Simulation summary

| Compound | System | Method | Remark | Result |
|---|---|---|---|---|
| InP (F-43m) with Sn on 1.56% of the In sites (3.1×10²⁰ cm⁻³) | periodic array of neutral dopants, at the undoped r2SCAN+rVV10 lattice, no spin-orbit coupling | TASK on r2SCAN geometries | not checked against measurements; its carriers are neither clearly free nor bound | magnetic moment per dopant 0.24 μB; magnetic moment on Sn 0.05 μB; magnetic moment on Sn's neighbors 0.08 μB |
| crystalline InGaZnO$_{4}$ (R3m) containing 7.7×10²⁰ cm⁻³ of substitutional Nb on 6.25% of the Zn positions | crystal with separate Ga and Zn layers, neutral dopants in a periodic supercell, undoped r2SCAN lattice parameters, without SOC | LAK on r2SCAN geometries | not checked against measurements; dopant states pin the Fermi level, so the carrier count is an estimate | magnetic moment per dopant 1.64 μB; magnetic moment on Nb 1.23 μB; magnetic moment on Nb's neighbors 0.05 μB |
| cubic SiC (3C, F-43m) with 6.25% of the silicon atoms replaced by nitrogen (3.0×10²¹ cm⁻³) | periodically repeated neutral impurity with 3m point symmetry, at the pure host's r2SCAN lattice constants, SOC not included | LAK on r2SCAN geometries | not checked against measurements | magnetic moment per dopant 1 μB; magnetic moment on N 0.21 μB; magnetic moment on N's neighbors 0.30 μB |
| rhombohedral InGaZnO$_{4}$ (R3m) with Ti substituting for 25% of the Ga (3.1×10²¹ dopants per cm³) | crystal with separate Ga and Zn layers, neutral dopants in a periodic supercell, undoped r2SCAN lattice parameters, without SOC | DFT (r2SCAN) | not checked against measurements; dopant states pin the Fermi level, so the carrier count is an estimate | magnetic moment per dopant 0.32 μB; magnetic moment on Ti 0.28 μB; magnetic moment on Ti's neighbors -0.02 μB |
| GaN (space group P63mc) doped with 2.7×10²¹ cm⁻³ Mg (6.25% of the Ga sublattice) | neutral dopants in a periodic supercell, undoped r2SCAN lattice parameters, without SOC | LAK on r2SCAN geometries | not checked against measurements | magnetic moment per dopant 0.39 μB; magnetic moment on Mg 0.01 μB; magnetic moment on Mg's neighbors 0.23 μB |
| Bi-doped SnO$_{2}$ (P42/mnm, 4.17% of Sn sites substituted, 1.1×10²¹ cm⁻³) | neutral dopants in a periodic supercell, undoped r2SCAN lattice parameters, without SOC | LAK on r2SCAN geometries | not checked against measurements; its carriers are neither clearly free nor bound | magnetic moment per dopant 0.99 μB; magnetic moment on Bi 0.29 μB; magnetic moment on Bi's neighbors 0.61 μB |
| N-substituted 4H-SiC (P63mc, 2.08% of Si atoms replaced, dopant density 1.0×10²¹ cm⁻³) | periodic neutral impurity centers of 3m symmetry, hexagonal site with a first shell of 4 C, pristine r2SCAN lattice vectors, non-SOC calculation | TASK on r2SCAN geometries | not checked against measurements; another form is close in energy, and other methods may prefer it | magnetic moment per dopant 1 μB; magnetic moment on N 0.26 μB; magnetic moment on N's neighbors 0.28 μB |
| β-Ga2O3 (C2/m) with Ta on 1.67% of the Ga sites (6.3×10²⁰ cm⁻³) | periodic array of neutral dopants, site beside 6 O, at the undoped r2SCAN lattice, no spin-orbit coupling | LAK on r2SCAN geometries | not checked against measurements | magnetic moment per dopant 0.99 μB; magnetic moment on Ta 0.72 μB; magnetic moment on Ta's neighbors 0.01 μB |
| Br-doped 2H-MoSe$_{2}$ (P63/mmc, 6.25% of Se sites substituted, 2.0×10²¹ cm⁻³) | bulk layered compound, periodic impurities in the neutral charge state, lattice vectors from r2SCAN+rVV10 before doping, SOC off | TASK on r2SCAN+rVV10 geometries | not checked against measurements; its carriers are neither clearly free nor bound | magnetic moment per dopant 0.95 μB; magnetic moment on Br 0.04 μB; magnetic moment on Br's neighbors 1.16 μB |
| N-doped Si (Fd-3m, 7.7×10²⁰ cm⁻³, 1.56 at.% substitutional N) | periodically repeated neutral impurity with 3m point symmetry, at the pure host's r2SCAN lattice constants, SOC not included | TASK on r2SCAN geometries | not checked against measurements; another form is close in energy, and other methods may prefer it | magnetic moment per dopant 1 μB; magnetic moment on N 0.05 μB; magnetic moment on N's neighbors 0.28 μB |
| Ga-substituted 4H-SiC (P63mc, 2.78% of C atoms replaced, dopant density 1.3×10²¹ cm⁻³) | periodic neutral impurity centers of 3m symmetry, hexagonal site with a first shell of 4 Si, pristine r2SCAN lattice vectors, non-SOC calculation | DFT (r2SCAN) | not checked against measurements; another form is close in energy, and other methods may prefer it | magnetic moment per dopant 0.86 μB; magnetic moment on Ga 0.20 μB; magnetic moment on Ga's neighbors 0.15 μB |
| InGaZnO4 (R3m) with Nb on 25% of the Ga sites (3.1×10²¹ cm⁻³) | crystal with Ga and Zn in separate layers, periodic array of neutral dopants, at the undoped r2SCAN lattice, site symmetry m, no spin-orbit coupling | HSE06 on r2SCAN geometries | not checked against measurements; another form is close in energy, and other methods may prefer it | magnetic moment per dopant 1.26 μB; magnetic moment on Nb 0.85 μB; magnetic moment on Nb's neighbors 0.04 μB |
| GaN (space group P63mc) doped with 1.2×10²¹ cm⁻³ Si (2.78% of the N sublattice) | neutral dopants in a periodic supercell, undoped r2SCAN lattice parameters, without SOC | LAK on r2SCAN geometries | not checked against measurements | magnetic moment per dopant 1 μB; magnetic moment on Si 0.19 μB; magnetic moment on Si's neighbors 0.16 μB |
| ZnO (space group P63mc) doped with 1.2×10²¹ cm⁻³ Ti (2.78% of the Zn sublattice) | neutral dopants in a periodic supercell, undoped r2SCAN lattice parameters, without SOC | TASK on r2SCAN geometries | not checked against measurements; dopant states pin the Fermi level, so the carrier count is an estimate | magnetic moment per dopant 0.34 μB; magnetic moment on Ti 0.30 μB; magnetic moment on Ti's neighbors -0.04 μB |
| V-doped 2H-WS$_{2}$ (P63/mmc, 12.5% of W sites substituted, 2.3×10²¹ cm⁻³) | bulk layered compound, periodic impurities in the neutral charge state, lattice vectors from r2SCAN+rVV10 before doping, SOC off | r2SCAN on r2SCAN+rVV10 geometries | not checked against measurements | magnetic moment per dopant 0.10 μB; magnetic moment on V 0.08 μB; magnetic moment on V's neighbors -0.01 μB |
| cubic SiC (3C, F-43m) with 3.7% of the silicon atoms replaced by indium (1.8×10²¹ cm⁻³) | neutral dopants in a periodic supercell, undoped r2SCAN lattice parameters, without SOC | TASK on r2SCAN geometries | not checked against measurements; its carriers are neither clearly free nor bound | magnetic moment per dopant 0.87 μB; magnetic moment on In 0.08 μB; magnetic moment on In's neighbors 0.30 μB |
| cubic SiC (3C, F-43m) with 6.25% of the silicon atoms replaced by indium (3.0×10²¹ cm⁻³) | periodically repeated neutral impurity with -43m point symmetry, at the pure host's r2SCAN lattice constants | DFT (r2SCAN) | not checked against measurements; the moment in the relaxation may come from a coarse k-mesh | magnetic moment per dopant 0.21 μB |
| β-Ga$_{2}$O$_{3}$ (space group C2/m) doped with 9.5×10²⁰ cm⁻³ Mo substituting for 2.5% of the Ga | ordered array of neutral impurities, 6 nearest-neighbor O, pure host's r2SCAN lattice, spin-orbit coupling neglected | DFT (r2SCAN) | not checked against measurements | magnetic moment per dopant 3 μB; magnetic moment on Mo 2.51 μB; magnetic moment on Mo's neighbors 0.12 μB |
| ZnO (P63mc) with Mo on 2.78% of the Zn sites (1.2×10²¹ cm⁻³) | periodic array of neutral dopants, at the undoped r2SCAN lattice, site symmetry 3m, no spin-orbit coupling | HSE06 on r2SCAN geometries | not checked against measurements | magnetic moment per dopant 3.47 μB; magnetic moment on Mo 1.78 μB; magnetic moment on Mo's neighbors 0.14 μB |
| heavily molybdenum-doped In$_{2}$O$_{3}$ (Ia-3) with 6.25% indium-site substitution (1.9×10²¹ cm⁻³) | ordered array of neutral impurities, 6 nearest-neighbor O, pure host's r2SCAN lattice, local symmetry -3, spin-orbit coupling neglected | LAK on r2SCAN geometries | not checked against measurements; another form is close in energy, and other methods may prefer it; dopant states pin the Fermi level, so the carrier count is an estimate | magnetic moment per dopant 2.96 μB; magnetic moment on Mo 2.46 μB; magnetic moment on Mo's neighbors 0.07 μB |
| SnO2 (P42/mnm) with Nb on 3.12% of the Sn sites (8.6×10²⁰ cm⁻³) | periodic array of neutral dopants, at the undoped r2SCAN lattice, no spin-orbit coupling | LAK on r2SCAN geometries | not checked against measurements; dopant states pin the Fermi level, so the carrier count is an estimate | magnetic moment per dopant 0.83 μB; magnetic moment on Nb 0.62 μB; magnetic moment on Nb's neighbors -0.05 μB |